Calculated properties

- amorphous InGaZnO4 (cooled at 3 K/ps), O atom (bonded to 1 Ga and 3 Zn; 3.77 Å from the defect) at interstitial H (charge -1; as a hydroxyl; nearest metals Zn at 2.3 Å, Zn at 2.5 Å, In at 2.6 Å, In at 2.6 Å and Ga at 3.0 Å): HSE06 on r²SCAN geometries (remark: such values missed their lab check; a learned potential made the glass; it may ionize in a larger cell; metals trap two of the electrons, and in HSE06 such forms are almost never as stable as charge +1) ¹⁷O quadrupole coupling C_Q (eQV_zz/h) 3.12 MHz